Calculated properties

| Crystal | System | Theory | Remark | Result |
|---|---|---|---|---|
| bare CoSi2(111), ending in a Si-Co-Si trilayer | surface Co atom (bonded to 7 Si, and to Cl and Ti of the adsorbate; 0.4 Å below the adsorbate-free surface's top heavy atom) beside reacted TiCl4 (split into Cl3Ti (on Co and Si) and Cl (on Co and Si)), coverage 0.91 per nm² | r2SCAN+rVV10 | other products may be lower | shortest bond length Co-Si 2.29 Å; longest bond length Co-Si 2.51 Å; bond length Co-Cl (to the adsorbate) 2.40 Å; bond length Co-Ti (to the adsorbate) 2.75 Å |
| an isolated pair of neutral Mg and Sn atoms | lowest electronic state found, relative to the separate atoms | scalar-relativistic PBE0 | not checked against measurements | interaction energy (0.5 Å apart) 1143.4 eV; interaction energy (0.6 Å apart) 658.8 eV; interaction energy (0.7 Å apart) 408.6 eV; interaction energy (0.8 Å apart) 263.1 eV; interaction energy (0.9 Å apart) 165.5 eV; interaction energy (1 Å apart) 104.6 eV |
| cyclo[CH(O)CH₂CH₂CHCHCH]_ads → cyclo[CH(O)CH₂CHCHCHCH]_ads + H_ads at the ruthenium (101̄5) surface | - | harmonic transition-state theory on RPBE//rev-vdW-DF2 | - | log10 of the forward rate constant in s⁻¹ (200 °C) 10.9; log10 of the forward rate constant in s⁻¹ (300 °C) 11.3; log10 of the forward rate constant in s⁻¹ (400 °C) 11.6; log10 of the backward rate constant in s⁻¹ (300 °C, per site at unit coverages) 7.4 |
| gas-phase dissociative ionization e⁻ + Sc(vinyl)Cl2 → ScCl2 + C2H3⁺ + 2 e⁻ | - | ωB97M-V//ωB97X-D3(BJ) | not checked against measurements; unsure, as CCSD(T) disagrees | thermochemical threshold energy at 0 K 11.96 eV |